First-principles data

When a (001)-oriented surface of α-PbO2-type GeO₂ (film thickness 9.6 Å) is calculated with HSE06@PBE, the computed smallest direct gap is 4.174 eV. Measurements on bulk GeO2 (rutile, P42/mnm) find an optical gap of 5.35 eV (direct-allowed transition).
When a (112̄0)-oriented surface of hexagonal Li₃As (space group P6/mmm) (film thickness 6.8 Å) is calculated with HSE06@PBE, the computed band gap E_g is 1.24 eV.
We ran MACE-MPA-0+D3(BJ) (machine-learned potential) on ScSbTe3 (space group P2/m) and found that its cell volume per atom is 30.5 Å³ per atom.
When rhombohedral Pb₄SnSe₅ (space group R3̄m) is calculated with PBEsol, the length of lattice vector a is 4.292 Å and the unit-cell edge length c is 52.58 Å.
We ran r2SCAN on a (100)-oriented surface of tetragonal ZrO₂ (film thickness 9.0 Å) and found that its γ_surf is 1.63 J/m^2. In experiments on ZrO2 (tetragonal, P42/nmc), the mean surface energy is 0.9 J/m² (powder, nanostructure, surface enthalpy, nanocrystalline, area from XRD crystallite size, oxide melt solution calorimetry).
We ran vdW-DF on the (010) surface of NiAgAl2 (space group C2/m) (7.1 Å film) and found that its electronic DOS in a window of about ±0.2 eV centered on the Fermi energy is 0.653 states/eV per atom.
We ran PBE on the (010) surface of TiIrO4 (space group Cmmm) (9.7 Å film) and found that its electron work function is 5.90 eV.
When monoclinic Al₄In₂P₃As₃ (space group Cm) is calculated with r2SCAN, the formation energy per atom is -0.56 eV/atom.